First-principles data

crystal; case; functional; remark; solute segregation energy, referenced to a substitutional site in bulk Mo (negative values favour segregation) [eV]
Ta at the bcc Mo Σ19 (116)[1-10] symmetric tilt boundary; substituting for Mo 1.1 Å from the boundary plane, one solute atom per 0.61 nm²; r²SCAN; this method missed its lab check; 0.06
Sn at the Mo(110)/α-Al2O3(0001) coincidence interface with Al-terminated α-Al2O3; substituting on the most compressed Mo site, one solute atom per 0.77 nm², matched at 11:4 surface cells, rotated by 7.1°, Al2O3 strained by 2.4% and -3.9%; r²SCAN; "not checked against measurements; an idealized interface, with no sites tried inside the Al2O3; the cell's two interfaces act on each other across the thin layer"; 0.94
interfacial W at coincident Mo(001)/TiN(001); substituting for Mo 2.9 Å from the interface plane, one solute atom per 0.79 nm², matched at 8:9 surface cells, rotated by 45°, TiN strained by -0.7% and -0.7%; r²SCAN; "not checked against measurements; an idealized interface, with no sites tried inside the TiN"; 0.16